Task: estimate the r²SCAN result for NaVO$_3$ [R3c, #161].
Answer: ε$_∞$ 5.10, lowest optical phonon frequency ω$_{opt}$(Γ) 97 cm⁻¹, maximum phonon frequency ω$_{max}$ at Γ (with NAC) 935 cm⁻¹ and average frequency ω$_{avg}$ of the polar lattice vibrations 193 cm⁻¹

Task: estimate the r²SCAN result for AgTaO$_3$ [P-1, #2].
Answer: ε$_∞$ 5.14, lowest optical phonon frequency ω$_{opt}$(Γ) 21 cm⁻¹, maximum phonon frequency ω$_{max}$ at Γ (with NAC) 830 cm⁻¹ and average frequency ω$_{avg}$ of the polar lattice vibrations 69 cm⁻¹

Q: What does r²SCAN give for KNO$_3$ [Pmmn, #59]?
A: The ε$_∞$ is 2.32, the lowest optical phonon frequency ω$_{opt}$(Γ) is -18 cm⁻¹ and the maximum phonon frequency ω$_{max}$ at Γ (with NAC) is 1474 cm⁻¹.

Task: estimate the r²SCAN result for KPH$_2$ [Imm2, #44].
Answer: ε$_∞$ 3.07, lowest optical phonon frequency ω$_{opt}$(Γ) 107 cm⁻¹, maximum phonon frequency ω$_{max}$ at Γ (with NAC) 2344 cm⁻¹ and average frequency ω$_{avg}$ of the polar lattice vibrations 122 cm⁻¹